With ωB97M-V/C-PCM//B3LYP-D4, we obtain for the reaction Si(NH2)2(NHSiH3)2 + H2O2 → NH3 + Si(NH2)(OOH)(NHSiH3)2 in aqueous solution (in pure water, 1 M undissociated molecules, continuum solvation only) (remark: checked against only a few measurements) a reaction Gibbs energy ΔrG at 25 °C of -39.4 kJ mol⁻¹.
Calculations on H2O2 + Sc(OH)2(NHScF(OH)(H2O))(H2O) = ScF(OH)(OOH)(H2O) + Sc(OH)2(NH2)(H2O) (aqueous, left to right) (in pure water, 1 M undissociated molecules, continuum solvation only) with ωB97M-V/SMD//B3LYP-D4 (remark: checked against only a few measurements) yield a reaction Gibbs energy ΔrG at 25 °C of -64.2 kJ mol⁻¹ and an electronic energy change of the reaction of -56.5 kJ mol⁻¹.
Calculations on the aqueous conversion of SiF3(NHBH2) and H3PO4 into BH2(NH2) and SiF3(OP(O)(OH)2) (in pure water, 1 M undissociated molecules, continuum solvation only) with ωB97M-V/SMD//B3LYP-D4 (remark: checked against only a few measurements) yield a reaction Gibbs energy ΔrG at 25 °C of -30.7 kJ mol⁻¹ and an electronic energy change of the reaction of -35.7 kJ mol⁻¹.
Calculations on the reaction SiF3(SiH2CH3) + HF → SiH3(CH3) + SiF4 in aqueous solution (in pure water, 1 M undissociated molecules, continuum solvation only) with PBE0-D3(BJ)/SMD//B3LYP-D4 (remark: checked against only a few measurements; the continuum hydrates HF too weakly) yield a reaction Gibbs energy ΔrG at 25 °C of -111.7 kJ mol⁻¹.
With PBE0-D3(BJ)/SMD//B3LYP-D4, we obtain for the reaction SiF3(NHCH3) + H2O → CH3(NH2) + SiF3(OH) in aqueous solution (in pure water, 1 M undissociated molecules, continuum solvation only) (remark: checked against only a few measurements) a reaction Gibbs energy ΔrG at 25 °C of -36.4 kJ mol⁻¹.
Calculations on the reaction NH2OH + Ge(OH)(GeH3)3 → Ge(OH)(GeH3)2(ONH2) + GeH4 in aqueous solution (in pure water, 1 M undissociated molecules, continuum solvation only) with ωB97M-V/SMD//B3LYP-D4 (remark: checked against only a few measurements) yield a reaction Gibbs energy ΔrG at 25 °C of -6.3 kJ mol⁻¹ and an electronic energy change of the reaction of -0.2 kJ mol⁻¹.